Computed values

At the r2SCAN+rVV10 level, KSbSr (F-43m) shows a ΔH<sub>f</sub> of -0.91 eV/atom.
According to r2SCAN+U, NbO<sub>10</sub>V<sub>9</sub> (I4<sub>1</sub>/a) has a ΔH<sub>f</sub> of -2.04 eV/atom.
At the r²SCAN level, As<sub>2</sub>NiPr (P2<sub>1</sub>/m) shows a ΔH<sub>f</sub> of -0.97 eV/atom.
According to r2SCAN+rVV10, In<sub>3</sub>SbSe<sub>3</sub> (P3m1) has a ΔH<sub>f</sub> of -0.55 eV/atom.
According to r²SCAN, TbPt3H (R3m) has a ΔH<sub>f</sub> of -0.87 eV/atom.
At the r²SCAN level, Bf-titanium monoboride (spin-restricted) shows a ΔH<sub>f</sub> of -0.89 eV/atom. In the lab, TiB (Pnma) shows a formation enthalpy of -160.25 kJ/mol (298 K).
At the r²SCAN level, C<sub>9</sub>Ga<sub>2</sub>W<sub>10</sub> (P-6m2) shows a ΔH<sub>f</sub> of -0.13 eV/atom.
At the HSE level, Mo<sub>2</sub>O<sub>8</sub>Pt (P-3) shows a ΔH<sub>f</sub> of -1.45 eV/atom.
At the r²SCAN level, NaNb<sub>16</sub>O<sub>32</sub>Sr<sub>6</sub> (Pmm2) shows a ΔH<sub>f</sub> of -2.81 eV/atom.
According to r²SCAN, B<sub>2</sub>CoFe<sub>2</sub> (P4/mbm) has a ΔH<sub>f</sub> of -0.24 eV/atom.
According to r²SCAN, Ca4Ir7As6 (Im-3m) has a ΔH<sub>f</sub> of -0.74 eV/atom.
At the r2SCAN+rVV10 level, Rb<sub>4</sub>S<sub>21</sub>Sc<sub>15</sub> (Cm) shows a ΔH<sub>f</sub> of -2.11 eV/atom.
According to r2SCAN+rVV10, BiS<sub>3</sub>Sb (Pnma) has a ΔH<sub>f</sub> of -0.39 eV/atom.
According to r²SCAN, Hf<sub>5</sub>N<sub>8</sub>Sc<sub>3</sub> (R-3m) has a ΔH<sub>f</sub> of -2.06 eV/atom.
According to r2SCAN+U+rVV10, La<sub>3</sub>MoO<sub>6</sub> (R-3) has a ΔH<sub>f</sub> of -3.31 eV/atom.
At the r2SCAN+rVV10 level, BiClO<sub>2</sub>Zn (P2<sub>1</sub>/m) shows a ΔH<sub>f</sub> of -1.49 eV/atom.
At the r2SCAN+rVV10 level, Bi<sub>12</sub>MoSb<sub>11</sub>Te<sub>36</sub> (P1) shows a ΔH<sub>f</sub> of -0.19 eV/atom.
At the r²SCAN level, CoFe<sub>2</sub>Ru (F-43m) shows a ΔH<sub>f</sub> of 0.01 eV/atom.
According to HSEsol, Cs16Ag7Bi8InBr48 (I4/m) has a ΔH<sub>f</sub> of -1.25 eV/atom.
According to r²SCAN, Au<sub>2</sub>Ir<sub>2</sub>Sc<sub>3</sub> (I4/mmm) has a ΔH<sub>f</sub> of -0.95 eV/atom.
At the r²SCAN level, B<sub>3</sub>Gd<sub>2</sub>LiO<sub>10</sub>Si (Pc) shows a ΔH<sub>f</sub> of -3.08 eV/atom.
At the r2SCAN+rVV10 level, Ge<sub>4</sub>Re<sub>3</sub>Te<sub>3</sub> (Im-3m) shows a ΔH<sub>f</sub> of 0.10 eV/atom.
According to r²SCAN, B<sub>4</sub>Bi<sub>2</sub>Ta<sub>2</sub>Zr (Immm) has a ΔH<sub>f</sub> of -0.48 eV/atom.
According to r2SCAN+rVV10, BiNaTe<sub>2</sub> (C2/c) has a ΔH<sub>f</sub> of -0.60 eV/atom.